compound; case; functional; remark; result
bilayer of α-In2Se3-type Ga2S3 (fourfold side down) with its upper layer shifted 5/12 of the cell's long diagonal from AbBcA AcCbA stacking; sites lettered from the bottom, anions in capitals, AbBcA BaAcB is at 1/3; r²SCAN+rVV10; not checked against measurements; "energy relative to AbBcA BaAcB stacking 7.79 meV per unit cell; van der Waals gap (distance between facing atomic planes) 3.216 Å; electrostatic potential jump from the vacuum below to the vacuum above -3136.6 mV"
bilayer of α-In2Se3 (fourfold side down) midway between AbBcA BaAcB and AbBcA CbBaC stacking; stacking order: bottom → top, anions: uppercase; optB86b-vdW; "not checked against measurements; rough, as the gap is nearly or fully closed; a layer's own planes slip at some shifts, so it may keep its form only by symmetry; sensitive to the choice of valence shells"; "energy relative to AbBcA BaAcB stacking 21.73 meV per unit cell; van der Waals gap (distance between facing atomic planes) 3.115 Å"
a bilayer of α-In2Se3-type In2S3 (fourfold side down) in AbBcA CbBaC stacking; sites lettered from the bottom, anions in capitals; rev-vdW-DF2; "not checked against measurements; rough, as the gap is nearly or fully closed; a layer's own planes slip at some shifts, so it may keep its form only by symmetry; sensitive to the choice of valence shells"; "energy relative to AbBcA BaAcB stacking 0.25 meV per unit cell; van der Waals gap (distance between facing atomic planes) 2.907 Å"